First-principles data

PET-OMAD-S (machine-learned potential) gives BaSrNi<sub>2</sub>O<sub>6</sub> in No. 187 (remark: doubtful: the cell and its end members may not have kept one structure) an energy of mixing ΔE<sub>mix</sub> (reference states: BaNiO<sub>3</sub> and SrNiO<sub>3</sub>, both in space group P63/mmc) of 11.02 meV/atom.